Q: What does r²SCAN give for the 42 Zn atoms in amorphous 1:3:6 indium-gallium-zinc oxide (defect-free, melt-quenched sample 4) (remark: not checked against measurements; a learned potential made the glass)?
A: The site-to-site standard deviation of the initial-state zinc 1s core-level shift is 0.31 eV, the minimum minus mean Zn 1s binding energy in the initial-state approximation is -0.45 eV and the highest initial-state Zn 1s binding energy minus the mean for the same atoms is 0.70 eV.

Q: What does r²SCAN give for the 12 Zn atoms in amorphous In-Ga-Zn oxide (In:Ga:Zn = 4:1:1) (defect-free, quenched sample 4) (remark: not checked against measurements; a learned potential made the glass)?
A: The site-to-site standard deviation of the initial-state zinc 1s core-level shift is 0.26 eV, the minimum minus mean Zn 1s binding energy in the initial-state approximation is -0.39 eV and the highest initial-state Zn 1s binding energy minus the mean for the same atoms is 0.51 eV.

Q: What does r²SCAN give for the 36 Zn atoms in amorphous 5:1:6 indium-gallium-zinc oxide (defect-free, melt-quenched sample 4) (remark: not checked against measurements; a learned potential made the glass)?
A: The site-to-site standard deviation of the initial-state zinc 1s core-level shift is 0.19 eV, the minimum minus mean Zn 1s binding energy in the initial-state approximation is -0.32 eV and the highest initial-state Zn 1s binding energy minus the mean for the same atoms is 0.35 eV.

Q: What does r²SCAN give for the 24 Zn atoms in amorphous In-Ga-Zn oxide (In:Ga:Zn = 3:1:2) (defect-free, quenched sample 7) (remark: not checked against measurements; a learned potential made the glass)?
A: The site-to-site standard deviation of the initial-state zinc 1s core-level shift is 0.23 eV, the minimum minus mean Zn 1s binding energy in the initial-state approximation is -0.37 eV and the highest initial-state Zn 1s binding energy minus the mean for the same atoms is 0.43 eV.

Q: What does r²SCAN give for the 24 Zn atoms in amorphous InGaZnO4 (defect-free, quenched sample 2) (remark: not checked against measurements; a learned potential made the glass)?
A: The site-to-site standard deviation of the initial-state zinc 1s core-level shift is 0.33 eV, the minimum minus mean Zn 1s binding energy in the initial-state approximation is -0.71 eV and the highest initial-state Zn 1s binding energy minus the mean for the same atoms is 0.55 eV.